Simulation summary

[r2SCAN] low-density amorphous structure of InGaZnO₄ at 5.24 grams per cubic centimetre, metal atom (of those within 4 Å) whose 1s level changes most at interstitial H (charge +1) (remark: such values missed their lab check, which had only other elements; a learned potential made the glass; some sites include a lasting rearrangement of the glass): mean absolute nuclear quadrupole coupling constant C_Q of indium-115 across 6 sites where that atom is indium = 228 MHz, minimum magnitude of the ¹¹⁵In quadrupolar coupling constant C_Q over 6 In sites = 147 MHz, highest absolute value of C_Q(¹¹⁵In) across 6 sites occupied by indium = 255 MHz, 1σ dispersion in the magnitude of C_Q (e²qQ/h) for ¹¹⁵In over 6 indium sites = 40 MHz
[HSE06 on r²SCAN geometries] amorphous 2:1:1 indium-gallium-zinc oxide, metal with a share of the trapped electrons at an O vacancy (charge 0) (remark: such values missed their lab check, which had only other elements; a learned potential made the glass; some sites may ionize in a larger cell; some sites include a lasting rearrangement of the glass): mean absolute nuclear quadrupole coupling constant C_Q of indium-115 across 29 sites where that atom is indium = 248 MHz, minimum magnitude of the ¹¹⁵In quadrupolar coupling constant C_Q over 29 In sites = 136 MHz, highest absolute value of C_Q(¹¹⁵In) across 29 sites occupied by indium = 433 MHz, 1σ dispersion in the magnitude of C_Q (e²qQ/h) for ¹¹⁵In over 29 indium sites = 79 MHz, ¹¹⁵In NMR quadrupolar coupling magnitude abs(C_Q), averaged over the 5 sites with 3 In–O bonds each = 287 MHz, ¹¹⁵In NMR quadrupolar coupling magnitude abs(C_Q), averaged over the 16 sites with 4 In–O bonds each = 244 MHz
[LAK on r²SCAN geometries] amorphous 10:1:1 indium-gallium-zinc oxide, metal atom (of those within 4 Å) whose 1s level changes most at interstitial H (charge +1) (remark: such values missed their lab check, which had only other elements; a learned potential made the glass; some sites aren't minima in HSE06; some sites include a lasting rearrangement of the glass): mean absolute nuclear quadrupole coupling constant C_Q of indium-115 across 10 sites where that atom is indium = 193 MHz, minimum magnitude of the ¹¹⁵In quadrupolar coupling constant C_Q over 10 In sites = 72 MHz, highest absolute value of C_Q(¹¹⁵In) across 10 sites occupied by indium = 285 MHz, 1σ dispersion in the magnitude of C_Q (e²qQ/h) for ¹¹⁵In over 10 indium sites = 78 MHz, ¹¹⁵In NMR quadrupolar coupling magnitude abs(C_Q), averaged over the 3 sites with 5 In–O bonds each = 242 MHz, ¹¹⁵In NMR quadrupolar coupling magnitude abs(C_Q), averaged over the 6 sites with 6 In–O bonds each = 163 MHz
[HSE06 on r²SCAN geometries] amorphous 5:1:3 indium-gallium-zinc oxide, metal with a share of the trapped electrons at an O vacancy holding one H (charge -1; with two electrons trapped on metals) (remark: such values missed their lab check, which had only other elements; a learned potential made the glass; most sites may ionize in a larger cell; most sites are probably less stable than at charge +1): mean absolute nuclear quadrupole coupling constant C_Q of indium-115 across 10 sites where that atom is indium = 276 MHz, minimum magnitude of the ¹¹⁵In quadrupolar coupling constant C_Q over 10 In sites = 88 MHz, highest absolute value of C_Q(¹¹⁵In) across 10 sites occupied by indium = 443 MHz, 1σ dispersion in the magnitude of C_Q (e²qQ/h) for ¹¹⁵In over 10 indium sites = 118 MHz, ¹¹⁵In NMR quadrupolar coupling magnitude abs(C_Q), averaged over the 3 sites with 4 In–O bonds each = 244 MHz, ¹¹⁵In NMR quadrupolar coupling magnitude abs(C_Q), averaged over the 4 sites with 5 In–O bonds each = 191 MHz
[LAK on r²SCAN geometries] amorphous ternary oxide containing indium and zinc in a mole ratio of 5 to 1, nearest metal to an H on metal at an O vacancy holding one H (charge +1) (remark: such values missed their lab check, which had only other elements; a learned potential made the glass): mean absolute nuclear quadrupole coupling constant C_Q of indium-115 across 4 sites where that atom is indium = 172 MHz, minimum magnitude of the ¹¹⁵In quadrupolar coupling constant C_Q over 4 In sites = 143 MHz, highest absolute value of C_Q(¹¹⁵In) across 4 sites occupied by indium = 197 MHz, 1σ dispersion in the magnitude of C_Q (e²qQ/h) for ¹¹⁵In over 4 indium sites = 27 MHz